Within RPBE, the monoclinic NaOH (010) surface (6.7 Å thick) (remark: doubtful) is found to have a surface energy of 0.42 J/m².